Computed values

DFT (PBEsol) gives the point defect Hg_Zn in stannite-type CZGeSe (1/4 substitution) a calculated gap between filled and empty levels of 0.000 eV.

MACE-MPA-0 (machine-learned potential) predicts that the point defect V_Cl^{×} in cubic perovskite thallium manganese trichloride (Pm-3m, No. 221) (pure-element reservoirs, 30-atom supercell) has a defect formation energy of 2.5 eV.

AM05 gives rhombohedral ZnPd2CoSc4 (R-3m, No. 166) a density of states within about 0.4 eV of the Fermi level of 0.687 states/eV per atom.

DFT (PBEsol) predicts that rhombohedral WNbTa2C4 (R3m, No. 160) has an elastic constant C33 of 578.4 GPa, an elastic constant C44 of 269.9 GPa, a Poisson's ratio (Hill average) of 0.240, a longitudinal speed of sound in a polycrystal of 6.964 km/s, a transverse speed of sound in a polycrystal of 4.073 km/s and an elastic Debye temperature of 608.9 K.

HSE06 hybrid DFT predicts that the point defect In_Hf in cubic HfV2O7 (hafnium vanadate) (Pa-3, No. 205) (1/4 substitution) has a calculated widest gap near the Fermi level of 4.009 eV, a calculated gap between filled and empty levels of 0.000 eV, a net spin moment of the cell of 1 μB and a largest spin moment on one atom of 0.074 μB.

DFT-LDA gives the (010) surface of TiNiGe (Pnma) (5.6 Å film) a work function of 4.5 eV.

DFT (PBEsol) gives the rhombohedral Pb3Ba (0001) surface (R-3m, No. 166) (14.2 Å thick layer) a surface energy of 0.4 J/m2.

DFT (PBEsol) predicts that the point defect Ta_Ti (15-fold site) in hexagonal Sn3Ti5 (P63/mcm, No. 193) (1/20 substitution) has a density of states within about 0.4 eV of the Fermi level of 0.945 states/eV per atom.

HISS gives the point defect Rh_As in rhombohedral diarsenic tritelluride (1/14 substitution) a calculated widest gap near the Fermi level of 0.808 eV and a calculated gap between filled and empty levels of 0.808 eV. In experiments on undoped As2Te3 (monoclinic, C2/m), the band gap is 1.0 eV (0 K).

r2SCAN+rVV10 gives monoclinic Co2Ag2TeO6 (C2/m, No. 12) a largest spin moment on one atom of 2.668 μB.

r2SCAN+D4 predicts that the point defect Sb_i^{×} in hexagonal Al3AsSb2 (P63mc, No. 186) (calculated in a cell of 48 atoms) (remark: doubtful: the moment doesn't fit the electron count, so bands are partly filled on this k-mesh) has a calculated gap between filled and empty levels of 0.000 eV.

r2SCAN+rVV10+SOC predicts that Zn substituting for Al in Rh5Al (Cmmm) (1 in 6) (remark: doubtful: it includes the strain energy of another functional's geometry) has a substitution energy of 1.4 eV.

DFT (PBEsol) predicts that the (100) surface of In2AlNAs2 (I-4m2) (5.9 Å film) has an ionization energy of 4.6 eV.

evGW@r2SCAN gives tetragonal MnTl2BrCl5 (I4mm, No. 107) a calculated band gap of 3.2 eV.

DFT (PBEsol) predicts that the hexagonal PdBaO3 (10-10) surface (P63mc, No. 186) (4.9 Å thick layer) has an electron affinity of 2.3 eV.

DFT (PBEsol) gives the (001) surface of Au5Ag6Ga (Immm) (6.0 Å film) a work function of 4.7 eV.

vdW-DF predicts that the point defect H_i^{×} in tetragonal Hf4MgN5 (I4/m, No. 87) (pure-element reservoirs, 30-atom supercell) (remark: doubtful: it includes the strain energy of another functional's geometry) has a defect formation energy of 1.8 eV.

DFT (PBEsol) gives the point defect V_Ca^{×} in orthorhombic ZnCaBaSe3 (Cmcm, No. 63) (pure-element reservoirs, 36-atom supercell) (remark: doubtful) a defect formation energy of 6.4 eV.

DFT (PBEsol) gives the trigonal TlHgRbCl6 (11-20) surface (P312, No. 149) (10.2 Å thick layer) an ionization energy of 7.3 eV.

HSE06 hybrid DFT gives the point defect Ca_Au^{×} in cubic InAu2Ca (Fm-3m, No. 225) (pure-element reservoirs, 32-atom supercell) (remark: doubtful: it includes the strain energy of another functional's geometry) a defect formation energy of 0.6 eV.

HSEsol predicts that the point defect Al_Ga (12-fold site) in tetragonal Ga6Ag (P4/mmm, No. 123) (1/24 substitution) has a density of states within about 0.4 eV of the Fermi level of 0.308 states/eV per atom.

r2SCAN+rVV10 gives a two-dimensional structure of monoclinic SnGeO3 (P21/c, No. 14) (2-layer slab) a mean electron mass of 0.64 m_e.

PET-OMAD-S+D3(BJ) (machine-learned potential) predicts that a two-dimensional structure of triclinic ZrS2I2 (P-1, No. 2) (1-layer slab) has a cleavage energy of 0.4 J/m2.

r2SCAN meta-GGA gives the point defect Ge_Zn in zinc-blende ZnS (F-43m, No. 216) (1/16 substitution) a substitution energy of 2.8 eV.